Simulation summary

HSE06+D3(BJ) run on ordered In0.5Ga0.5Se0.5Te0.5 (space group P-6m2), Bi_Se center, dopant: Bi, 25% (remark: doubtful) finished: net spin moment of the cell = 0.000 μB, largest spin moment on one atom = 0.000 μB
Stillinger-Weber (force field) run on ordered Cd0.5Hg0.5S0.5Te0.5 (space group P3m1) finished: volume = 29 Å³ per atom
PBEsol run on W3VO8 (space group Cm) finished: density of states within about 0.4 eV of the Fermi level = 0.336 states/eV per atom
LDA run on In2Al2PAs3 (space group R3m), neutral In vacancy (next to 1 As and 3 P), 32-atom cell, from the pure elements (remark: doubtful) finished: formation energy = 3.8 eV
GFN1-xTB (tight binding) run on NbWSe4 (niobium tungsten selenide) (space group Pm) finished: density of states within about 0.4 eV of the Fermi level = 0.540 states/eV per atom
PBEsol run on ordered Cs0.5Rb0.5GeCl3 (space group Pm) finished: volume = 31 Å³ per atom
HSE06@PBE run on zinc-blende GaN (space group F-43m), (110) surface, 11.3 Å film finished: computed smallest direct gap = 2.837 eV; vs expt.: bulk GaN (zincblende, F-43m): band gap 3.3 eV (low temperature)
MS2 run on ordered Ge0.5Si0.5O2 (space group P21212) (remark: doubtful: it includes the strain energy of another functional's geometry) finished: formation energy = -2.2 eV per atom
PET-OMat-S (machine-learned potential) run on Ti3CN2 (space group P-3m1), Va_C^× center, relative to the pure elements, supercell of 24 atoms finished: formation energy = 1.1 eV
PBE run on Mo (space group Im-3m), (111) slab, 6.3 Å thick film (remark: doubtful: it includes the strain energy of another functional's geometry) finished: surface energy = 3.1 J/m²; vs expt.: Mo (bcc, Im-3m): mean surface energy 2.2 J/m²
PBE+SOC run on CdO (cadmium oxide) (space group F-43m), (110) slab, 10.8 Å thick film finished: computed smallest direct gap = 0.523 eV; vs expt.: bulk CdO (rocksalt, Fm-3m): smallest direct gap 2.3 eV (optical band gap)
PW91 run on TiTa2NbC4 (titanium tantalum niobium carbide) (space group P-1) finished: density of states within about 0.4 eV of the Fermi level = 0.329 states/eV per atom
PBE+D3(BJ) run on Se5S (space group C2), Br_Se center (site 1 of 3), site fraction 1/30 finished: net spin moment of the cell = 0.999 μB, largest spin moment on one atom = 0.312 μB
r²SCAN+D3(BJ) run on Ga2SeS (space group P63mc), sheet, 3 layers (remark: doubtful) finished: electron affinity = 3.6 eV
PET-OMAD-S+D3(BJ) (machine-learned potential) run on ordered Hf0.8Zr0.2Se2 (space group C2/m), isolated sheet, 2 layers thick finished: cleavage energy = 0.8 J/m²
PBEsol run on rock-salt NiO, Al_Ni center, dopant: Al, 6.25% (remark: not the ground state) finished: mean distance from the doped site to its 6 nearest neighbours = 1.921 Å
r2SCAN run on MoGeSi (space group Cmcm) finished: density of states within about 0.4 eV of the Fermi level = 0.148 states/eV per atom
PBEsol+D3(BJ) run on GaIn2P2Sb (space group P3m1), Va_In^× center (next to 1 P and 3 Sb), 24-site supercell (remark: doubtful) finished: net spin moment of the cell = 0.991 μB
EAM (force field) run on intermetallic Fe3Co (space group Immm) finished: volume = 12 Å³ per atom
PBE run on PtNiGe (platinum nickel germanide) (space group Pmmn), (010) slab, 11.0 Å thick film finished: density of states within about 0.2 eV of the Fermi level = 0.597 states/eV per atom
RPBE run on monoclinic CoGe, (110) slab, 10.7 Å thick film finished: density of states within about 0.2 eV of the Fermi level = 0.795 states/eV per atom
PBE run on orthorhombic CuSrO2, K_Sr center, site fraction 1/8 finished: density of states within about 0.4 eV of the Fermi level = 0.161 states/eV per atom
PBE run on bcc In, (111) slab, 14.3 Å thick film finished: work function = 3.9 eV; vs expt.: In (I4/mmm): work function 4.2 eV (clean surface in vacuum)
vdW-DF-cx run on MoReS4 (molybdenum rhenium sulfide) (space group Cm), isolated sheet, 2 layers thick finished: computed band gap = 0.0 eV